Calculated properties

Within rev-vdW-DF2, a two-dimensional crystal of PbTiCl$_6$ (R3) (1 layer thick) is found to have a cleavage energy of 0.19 J/m2.
A two-dimensional crystal of BiSbSTe$_2$ (R3m) (2-layer) was studied in PET-MAD-S 1.6+D3(BJ) (machine-learned potential), where its cleavage energy equals 0.41 J/m2.
Within PBE+D3(BJ), a two-dimensional crystal of LiBiCl$_2$Br$_2$ (Cmmm) (3-layer) is found to have a cleavage energy of 0.25 J/m2.
Within PET-OMat-S+D3(BJ) (machine-learned potential), a sheet of SnPtS2Se2 (Pm) (1 layer) is found to have a cleavage energy of 0.47 J/m2.
A two-dimensional crystal of Sb$_2$Se$_2$Te (R3m) (3-layer) was studied in PBE+D3(BJ), where its cleavage energy equals 0.52 J/m2.
A two-dimensional crystal of alpha-AgF$_2$ (1 layer thick) was studied in r²SCAN+D3(BJ), where its cleavage energy equals 0.69 J/m2.
A sheet of orthorhombic Bi2Se3 (Pnma) (1 layer) was studied in PET-OMAD-S+D3(BJ) (machine-learned potential) (remark: doubtful: it relaxed to a cell whose proportions differ from the given one's by over 8%), where its cleavage energy equals 0.94 J/m2.
A two-dimensional crystal of Li$_2$ReCl$_6$ (R$\bar{3}$) (2-layer) was studied in PBE+D3(BJ), where its cleavage energy equals 0.22 J/m2.
Within PBE+D3(BJ), a sheet of Li3AlGa2S6 (C2) (1 layer) is found to have a cleavage energy of 0.34 J/m2.
A two-dimensional crystal of tetradymite-type Sb$_2$SeTe$_2$ (2-layer) was studied in PBE+D3(BJ), where its cleavage energy equals 0.45 J/m2.
Within PBE+D3(BJ), a two-dimensional crystal of BiTaS$_2$Se$_2$ (Cm) (2-layer) is found to have a cleavage energy of 0.42 J/m2.
Within PET-OMat-S+D3(BJ) (machine-learned potential), a two-dimensional crystal of ordered BiSbS$_{1.5}$Te$_{1.5}$ (Cm) (1 layer thick) is found to have a cleavage energy of 0.34 J/m2.